| Compound | Case | Functional | Remark | on-site magnetic moment of Hf in the -3 charge state, integrated over the PAW sphere [Bohr magnetons] |
|---|---|---|---|---|
| α-Si<sub>3</sub>N<sub>4</sub> | Hf replacing Si, 6c site, 4-fold coordinated by nitrogen, average site–N distance 1.74 Å | DFT-r2SCAN | the spin is unsure | 0.36 |